{"compound": "Na8CeZr3O12", "space_group": "C2", "system": "gap: HSE06, wavelength: 589, thickness: 500", "method": "DFT-r2SCAN", "theoretical Kane energy at the minimum direct band gap [eV]": 0.00}
{"compound": "Mg2HfSe4", "space_group": "Cmmm", "system": "gap: HSE06, wavelength: 589, thickness: 500", "method": "r2SCAN+rVV10", "theoretical Kane energy at the minimum direct band gap [eV]": 1.29}
{"compound": "Rb3PdO2", "space_group": "P4_12_12", "system": "gap: HSE06, wavelength: 589, thickness: 500", "method": "DFT-r2SCAN", "theoretical Kane energy at the minimum direct band gap [eV]": 0.00}